{"compound": "β-Si3N4", "system": "mercury dopant on a silicon site (Hg_Si), charge state 0, S = 1, approximately Cs symmetry", "method": "r2SCAN on HSE06 geometries", "combined contribution of all mercury atoms to the net spin magnetisation [electrons]": 0.13, "combined contribution of all nitrogen atoms to the net spin magnetisation [electrons]": 1.86, "combined contribution of all silicon atoms to the net spin magnetisation [electrons]": 0.01}
{"compound": "MgO", "space_group": "Fm-3m, no. 225", "system": "mercury dopant on a magnesium site (Hg_Mg), charge +1, spin 1/2, about D4h symmetry", "method": "HSE06", "combined contribution of all mercury atoms to the net spin magnetisation [electrons]": 0.23, "combined contribution of all magnesium atoms to the net spin magnetisation [electrons]": 0.00, "combined contribution of all oxygen atoms to the net spin magnetisation [electrons]": 0.77}